Simulation summary

crystal; symmetry; case; method; remark; result
Al3Ni2; P-3m1; free-standing 0.8 nm thick (11-20) film, 4-monolayer film, J ∥ [0001], 300 K; r2SCAN; not checked against measurements; "ballistic conductance divided by width (G_b/W) 6.52 G₀/nm; specific ballistic conductance G_b/A 0.632 ×10¹⁵ S/m²; area-normalized ballistic conductance relative to bulk 1.48; electrical conductivity normalized to the bulk value for the same constant relaxation time 1.26"
low-density a-InGaZnO4 model with ρ = 5.53 g·cm⁻³; -; "O atom (bonded to 1 In, 1 Ga and 1 Zn; to 2 In, 1 Ga and 1 Zn without the defect; 3.38 Å from the defect) at an O vacancy with one H 3.2 Å away (charge -1; as H on metal; the missing O was bonded to 3 In and 1 Ga; the metals nearest to the vacant site are Zn at 1.4 Å, In at 1.8 Å, In at 2.3 Å, Ga at 3.0 Å and Ga at 3.5 Å)"; HSE06 on r²SCAN geometries; "such values missed their lab check; a learned potential made the glass; metals trap two of the electrons, and in HSE06 such forms are almost never as stable as charge +1; includes a lasting rearrangement of the glass; the sign means little, as η is near 1"; ¹⁷O NMR quadrupolar coupling parameter C_Q 3.60 MHz
indium on the hafnium site near the interface of a-HfO2 on a-In2O3; -; 7-coordinated site (all O) in amorphous HfO2, 5.4 Å away from interface 1; HISS; "one site in one model; includes a wider rearrangement of the stack; involves a charge at which the stack's own anions bond to each other; the same calculation in HSE06 missed its lab check"; effective Hubbard correlation energy U of the defect at charge 0 -0.84 eV
Rh; Fm-3m; Al-H pair (Al on Rh's site and interstitial H), 108-site supercell, pair separation 4.25 Å, 1 common host neighbor, H coordinated by 6 Rh; r2SCAN; -; "change in relaxation volume upon pair formation -0.1 Å3; max. displacement of a matrix atom 0.05 Å; Bader charge on Al 2.07 e; shortest aluminum-rhodium distance 2.65 Å; displacement of Al from the ideal lattice site 0.00 Å; Bader charge on H -0.08 e"
a-SiC:H (42 at.% H, Si40C44H60); -; reaction Si-C + H2S → Si-SH + H-C of one molecule with one Si-C bond, at one 1.9 Å bond chosen for a low-lying TS, where the attacked Si has 4 C neighbors and the leaving C has 4 Si, at 86°, 121° and 122° to the bond; r²SCAN+rVV10; "barely checked against measurements; the glass is a bond-switching model; probably about 0.2 eV too low, to judge by coupled cluster on molecules"; "energy of the activated complex relative to the free gas and the bare glass 1.35 eV; activation energy E_a from the lowest-energy pre-reaction state at the bond 1.05 eV"
ferroelectric Pca2_1 Hf0.5Zr0.5O2(001) film sandwiched between Ti-terminated TiN(111) electrodes under short-circuit conditions; -; 8 cation planes thick, ordered alloy, rock-salt TiN strained to fit the film, single domain, polarization counted from cubic fluorite, with Ge in place of all the outermost cations at its top interface, polarized away from the top interface; PBEsol on r²SCAN+rVV10 geometries; "not checked against measurements; an interface reacted; the film became distorted at an interface"; out-of-plane E-field in the film (negative if depolarizing) -9.8 MV/cm
Hf0.5Zr0.5O2:Gd (Pca2₁, 12.5% cation-site substitution, 3.12% of O sites vacant for charge balance); -; (001) film with ε_xx = ε_yy = 0% in the film plane, one Hf14Zr14Gd4O62 SQS supercell, homogeneous reversal via space group Pbcm, O atoms traversing the cation planes; r²SCAN+rVV10; "this method missed its lab check; real films switch at far lower fields"; "homogeneous-switching coercive field from the path's steepest slope, forward 19.4 MV/cm; homogeneous-switching coercive field from the path's steepest slope, backward 29.3 MV/cm"
cubic Y2O3; -; Hf_Y–O_i, minimum-energy configuration at every charge state; r2SCAN; not checked against measurements; "(+/-) level relative to the valence band maximum 1.01 eV; pressure coefficient of the (+1/-1) charge transition level with respect to the valence band edge 1 meV/GPa; rate of change with pressure of E_C − E_T for the (+1/-1) level 27 meV/GPa"
diffusion of the interstitial O along the coincidence interface of C54 TiSi2(001) with N-terminated wurtzite AlN(000-1); -; 4 surface cells matched to 9, twisted by 0.1°, AlN under 2.5% and 1.9% strain, shortest axis taken as a and longest as c; PBEsol; "the same calculation in r2SCAN missed its lab check; an idealized interface"; "migration activation energy E_a,m parallel to [110] 1.55 eV; migration barrier in the plane, perpendicular to [110] 1.55 eV; excess migration barrier over bulk for the easiest direction 1.19 eV; migration barrier in the easiest direction minus the bulk's, plus the segregation energy -1.55 eV"
amorphous InGaZnO4 with an amorphous SiO2 overlayer (model #2); -; "Al on Ga's site with added H (charge +1; 6.3 Å into the amorphous InGaZnO4 from the interface; nearest its centre are O at 1.1 Å, H at 1.3 Å and Al at 1.3 Å) in a stack"; PBEsol on HSE06 geometries; "atoms' shifts narrowly missed their lab check; one small model of the interface; includes a wider rearrangement of the stack"; "defect-induced initial-state ΔE_B(Ga 2p) for one atom at a distance of 3.5 Å from the defect center 0.32 eV; defect-induced initial-state ΔE_B(Zn 2p) for one atom at a distance of 3.7 Å from the defect center 0.34 eV; defect-induced initial-state ΔE_B(Ga 2p) for one atom at a distance of 3.8 Å from the defect center 0.02 eV; defect-induced initial-state ΔE_B(Zn 2p) for one atom at a distance of 4.3 Å from the defect center 0.04 eV"
Zn2SnO4 (P4122) doped to 3.1×10²¹ cm⁻³ with Cl on the O sublattice (6.25% of sites); -; periodic array of neutral dopants, site beside 3 Zn and 1 Sn, at the undoped r2SCAN lattice, site symmetry 1; r2SCAN; not checked against measurements; "mean nearest-neighbour distance of chlorine 2.434 Å; minimum nearest-neighbor bond length d_min of Cl 2.346 Å; longest Cl nearest-neighbor bond length 2.493 Å; displacement of the Cl atom from its ideal lattice site 0.38 Å; average first-shell distance around the replaced atom in the undoped lattice 2.042 Å"
CoSi; P213; randomly placed interstitial C atoms, c = 12.0/100 per lattice site, FM starting guess; PBEsol; "the interstitials may not be on their most stable site; the lattice partly rebuilt itself on relaxing; a cell changed shape, which a film might not allow; not fully relaxed"; "mean absolute local magnetic moment 0.00 Bohr magnetons; largest absolute magnetic moment on any atom 0.21 Bohr magnetons"
near-interfacial O vacancy in the Al2O3/InP(001) heterostructure (In-terminated substrate); -; 5.8 Å into the amorphous Al2O3 from interface 1, the upper cation-terminated (001) face of InP against Al2O3, at a site bonded to 3 Al; r2SCAN; "one site in one model; shallow levels aren't counted; a nearby site is lower; a lower state of another sort isn't counted; a lower structure may be missing"; defect charge q stable over the whole InP bandgap 2 e
wurtzite GaN; P63mc; P_N–Vac_N, charge state 0, Cs symmetry; HSE06 at r²SCAN's lattice; -; average distance between the defect P atom and 4 neighboring Ga atoms 2.234 Å
a-GaZnO (Ga:Zn = 5:1); -; "Ga atom (neighbours O at 1.82, 1.84, 1.87 and 1.93 Å; nearest metal Ga at 3.03 Å; 3.8 Å from the defect) at an O vacancy holding one H (charge 0; as H on metal; the missing O was bonded to 3 Ga; nearest metals Ga at 1.8 Å, Ga at 1.9 Å, Ga at 2.5 Å, Ga at 3.0 Å and Zn at 3.0 Å)"; LAK on r²SCAN geometries; "a learned potential made the glass; this form is never the stable one in HSE06"; "N_s↑ − N_s↓ in the atom's PAW sphere -0.002 electrons; l = 1 projected spin population in the atom's PAW augmentation sphere -0.002 electrons; atomic d spin population ρ_d within the PAW radius 0.001 electrons"
Q³ α-cristobalite SiO2(101) surface (4.9 SiOH nm⁻²); -; band of the O-H stretch of OH bonded to B (one mode per cell) at the reacting site before the step B-O-H* + HfCl4 → B-O-HfCl3* + HCl (earlier: BCl3 binds at O-H and loses Cl as HCl, then H2O replaces the grafted group's Cl with OH, releasing HCl (twice)), simulation cell of 1.6 nm²; r²SCAN+rVV10; not checked against measurements; IR intensity per cell with the field normal to the surface 36 km/mol
rutile GeO2; P42/mnm; C on O's site, in the growth that favours it most, with chemical potentials relative to the elements of 0 eV for C and -2.73 eV for O; r²SCAN with HSE06 band edges; "an unsure finite-size correction; not checked against measurements"; "formation energy at the VBM for charge state +6 -4.18 eV; formation energy at the VBM for charge state +5 -2.21 eV; formation energy at the VBM for charge state +4 -1.70 eV"
the reaction Ir(EtCp)(chd)* → Ir(EtCp)* + chd* on Ir(100); -; chd: 1,3-cyclohexadiene; rev-vdW-DF2; "this method missed its lab check; a much lower path may exist; DFT didn't follow the whole path"; apparent activation barrier, referenced to the gas-phase reactant 0.99 eV
rhombohedral Bi2Te3; -; Si_Te, Wyckoff position 6c, coordinated by 3 Bi and 2 Te at 3.36 Å on average; r²SCAN+rVV10 with HSE06 band edges; "spin-orbit coupling matters here, and is left out; a charge may not be stable; this method missed its lab check"; "(4+/0) level relative to the valence band maximum 0.27 eV; (4+/0) level's depth below the conduction band minimum 0.57 eV"
theta-Al2O3; C2/m; Vac_Al, on Al bonded to 4 O at 1.77 Å on average, magnetization 2 μB per cell at charge -1 and 1 μB per cell at charge -2, not the lowest-energy form at charge -1; DD-r²SCAN; -; "(-/2-) level relative to the valence band maximum 2.78 eV; (-/2-) level's depth below the conduction band minimum 5.87 eV"
clean (101)-oriented anatase-type TiO2 surface; -; "C atom (bonded to 3 H and Al; C-Al 1.95 Å) of intact adsorbed AlMe2Cl, areal coverage of 0.86 per square nanometer"; HSE06 ΔSCF on r²SCAN+rVV10 geometries; its lab check passed, but had no case like this; E_B(C 1s) (adsorbate-free surface E_vac = 0, calibrated to one experimental line) 288.34 eV
monoclinic ZrO2; -; C_O–Ge_Zr, charge +2, at a 3-fold site of O, C1 symmetry, local vibrational mode: the 2nd highest of 2; r2SCAN; its lab check passed, but had no case like this; "harmonic frequency ω 1344 1/cm; harmonic wavenumber ν̃ with the defect's carbon-12 atom replaced by carbon-13 1312 1/cm; ω_harm (¹⁶O→¹⁸O, one O at 1.29 Å from defect C) 1323 1/cm"
attack of the HO2⁻ anion on the Si-N bond of the silicon nitride model cluster Si(OH)F2-NHSiH3 in aqueous solution, cleaving it with the O-O bond of the anion preserved; -; 3 additional explicit water molecules, 1 M etchant, associative mechanism; DLPNO-CCSD(T)/CBS//B3LYP-D4 plus ωB97M-V/SMD solvation; "this method missed its lab check; a deeper minimum may come first, from which it would be higher; ωB97M-V's Si-N barriers are far below those from measured etch rates"; "Gibbs free energy of activation ΔG‡ at 25 °C for the greatest climb from the reactants or any previously reached minimum 49.0 kJ mol⁻¹; per-bond log10 TST rate (rate in s⁻¹) for 1 M etchant at T = 25 °C 4.2"
amorphous In-Ga-Zn oxide (In:Ga:Zn = 1:1:2); -; "O atom (bonded to 2 In and 1 Zn; 3.96 Å from the defect) at interstitial H (charge -1; as a hydroxyl; nearest metals Zn at 2.5 Å, Zn at 2.5 Å, Zn at 2.7 Å, Ga at 2.8 Å and In at 3.1 Å)"; HSE06 on r²SCAN geometries; "such values missed their lab check; a learned potential made the glass; it may ionize in a larger cell; metals trap two of the electrons, and in HSE06 such forms are almost never as stable as charge +1; includes a lasting rearrangement of the glass"; ¹⁷O NMR quadrupolar coupling parameter C_Q 4.09 MHz
GeO2 on Ge(001) (model 2); -; "O atom (bonded to 2 Ge at 1.72 to 1.81 Å with an angle of 117°; 2.5 Å from the defect's centre; 3.2 Å into the amorphous GeO2 from the interface) at an O dangling bond (backed by one Ge) (charge -1; 4.4 Å into the amorphous GeO2 from the interface) in a stack"; PBEsol ΔSCF on HSE06 geometries; "atoms' shifts narrowly missed their lab check; one small model of the interface"; "O 1s binding energy shift with respect to the same atom without the defect -1.60 eV; initial-state O 1s binding energy shift relative to the same atom in the defect-free structure -1.50 eV; O 1s ΔBE, final-state part (with defect minus without, same atom) -0.10 eV"
C on Si's site near the interface of SiO2 on the polar faces of 4H-SiC (model 3); -; 1.7 Å into the amorphous SiO2 from interface 1, the Si face, (0001), of 4H-SiC against SiO2, at a site bonded to 4 O; HSE06; "one site in one model; one charge is only metastable; this method missed its lab check; includes rebonding"; configuration-coordinate difference ΔQ between the 0 and -2 charge states 16.1 amu^½ Å
a free-standing (011) film of 8 cation layers cut from monoclinic (P21/c) Hf0.5Zr0.5O2; -; Hf and Zr in alternate planes, with 1 × (O added as a peroxide) on each face per 38 Å² cell; r²SCAN+rVV10; not checked against measurements; "ECN of cation layer 7 from the higher-vacuum-level face 6.5; ECN of cation layer 8 from the higher-vacuum-level face 5.5"
h-BN; P63/mmc; B_N, total spin moment of 0 μB in the 0 charge state and 1 μB in the -1 charge state; HISS; such values missed their lab check; "PL band width W(0 K) for electron capture by the 0 state 0.42 eV; luminescence band width at 0 K for capture of a hole by the defect with charge -1 0.44 eV"
Re; P63/mmc; under (10-10)[-12-10] shear, all other stress components relaxed; PBEsol; in r2SCAN the structure is unstable, or nearly so, even before it's strained; "true stress in shear at 1.4% strain 2.55 GPa; true stress in shear at 3.5% strain 6.29 GPa; true stress in shear at 7% strain 11.4 GPa; true stress in shear at 10.5% strain 13.9 GPa; true stress in shear at 14% strain 15.9 GPa; true stress in shear at 16.6% strain 16.4 GPa"
ZrSi2; Cmcm; free-standing 0.84 nm thick (110) film, 14 atomic layers, both faces Si-terminated and cut 0.37 Å above the next Si layer, 300 K, current along [001]; RPBE on rescaled r²SCAN geometries; not checked against measurements; "Sharvin conductance per width G_Sh/W at a Fermi-level offset of -0.2 eV 5.34 G₀/nm; Sharvin conductance per width G_Sh/W at a Fermi-level offset of -0.1 eV 4.20 G₀/nm; Sharvin conductance per width G_Sh/W at a Fermi-level offset of +0.1 eV 4.56 G₀/nm; Sharvin conductance per width G_Sh/W at a Fermi-level offset of +0.2 eV 3.94 G₀/nm"
amorphous In-Ga oxide (In:Ga = 1:1); -; "Ga atom (bonded to 5 O; 2.78 Å from the defect) at interstitial H (charge +1; as a hydroxyl; nearest metals Ga at 2.5 Å, In at 2.7 Å, In at 2.7 Å, Ga at 2.8 Å and In at 3.1 Å)"; r2SCAN; "not checked against measurements; a learned potential made the glass; without the cell's charged background, about 0.2 eV higher per unit of positive charge; with the core hole its sign may differ"; "Ga 1s binding energy shift without final-state effects, relative to the Ga average in the defect-free film -0.10 eV; change in the atom's initial-state Ga 1s binding energy on introducing the defect -0.01 eV"
zinc-blende GaAs; F-43m; Vac_As–H_i, charge 0, Cs symmetry, local vibrational mode: the 2nd highest of 3, a bend or wag of H across its bond to Ga; r2SCAN; "the cell may be too small; less sure, as it changed much with one k-point"; "harmonic frequency shift on replacing the defect's hydrogen with deuterium -148.8 1/cm; ν(H)/ν(D) (harmonic, H → D at the defect) 1.388"